Zr2Cr4Ga3N3 [C2/c, No. 15] / r2SCAN / ρλ along the worst axis: 88.9 ×10⁻¹⁶ Ω m²
EuBi2O4Br [P4/mmm, No. 123] / r2SCAN / Bi-site Vzz: -21.8 ×10²¹ V/m² / asymmetry parameter of the electric field gradient at Bi: 0.00 / magnitude of the Bi quadrupole coupling constant: 222 MHz / highest Bi NQR frequency: 37.0 MHz / O-site Vzz: 6.62 ×10²¹ V/m² / asymmetry parameter of the electric field gradient at O: 0.83
BaPbSn2Se4 [P2/m, No. 10] / r2SCAN+rVV10 / distance to the convex hull: 80 meV/atom / cohesive energy (E_coh): 3.83 eV per atom / theoretical density: 6.26 g/cc / ΔHf (incl. SOC): -0.911 eV per atom
ScNiRhSi3 [I4/mmm] / r2SCAN / calculated energy gap: 0.00 eV
Pt2MnIn [I4/mmm, No. 139] / r2SCAN / magnitude of the In quadrupole coupling constant: 49.3 MHz / highest In NQR frequency: 8.21 MHz
Sr5O(AsO4)3 [P63/m, No. 176] / r2SCAN / mean Sr Bader volume: 17.1 Å^3 / mean As Bader volume: 7.8 Å^3 / mean O Bader volume: 16.7 Å^3
LiYMgCl6 [P-31c, No. 163] / r2SCAN / distance to the convex hull: 20 meV/atom / cohesive energy (E_coh): 4.02 eV per atom / theoretical density: 2.58 g/cc
Sr2YPdO6 [P21/c, No. 14] / r2SCAN / electronic density of states at the Fermi level N(EF): 0.53 per eV per atom
yttrium digermanate [P-1, No. 2] / r2SCAN / calculated energy gap: 4.28 eV
Mg2In5Ga2 [P-1, No. 2] / r2SCAN / unscreened Drude plasma frequency ħω_p: 6.95 eV / lowest bare plasma energy over all polarisations: 6.22 eV / lowest plasmon frequency: 11.66 eV / Q_LSP (−ε′/ε″) at 633 nm: 1.5 / fraction of incident sunlight absorbed by an opaque specimen: 15 % / daylight transmission at 10 nm thickness: 15 %
CaCoZnP [P4/nmm] / r2SCAN / heat of formation: -0.60 eV per atom
Pd8Pt2Sb [C2/m] / r2SCAN / CIE 1976 lightness: 85 / CIELAB red-green coordinate a*: 1 / b* (CIELAB color): 3 / C* (CIELAB color): 3